Q: What does RPBE give for Li2Ga2SiGe3O12 (P1) (on the lattice of Li2Al2SiGe3O12)?
A: The conduction-band effective mass is 0.39 m_e.

Task: estimate the r²SCAN result for ordered ZnS0.6Se0.4 (No. 8) (+2% strain applied along the [001] axis).
Answer: conduction-band effective mass 0.16 m_e

Task: estimate the GFN1-xTB (tight binding) result for ordered Sn0.2Si0.8C (No. 160) (+1.5% strain applied along the [11-20] axis) (remark: doubtful).
Answer: conduction-band effective mass 0.66 m_e

Task: estimate the PBEsol result for delafossite AlAuO2 (No. 166).
Answer: conduction-band effective mass 0.55 m_e

Q: What does PBEsol give for PdK2C2 (No. 164)?
A: The conduction-band effective mass is 0.37 m_e.

Task: estimate the LDA result for MgZnSe2 (Cm) (+1.2% uniaxial strain along [001]).
Answer: conduction-band effective mass 0.13 m_e

Task: estimate the PBE result for Si2CN4 (Aea2) (-1% biaxial strain in the (001) plane).
Answer: conduction-band effective mass 0.99 m_e

Task: estimate the PBE result for ordered K0.5Li0.5PbCl3 (No. 123).
Answer: conduction-band effective mass 0.28 m_e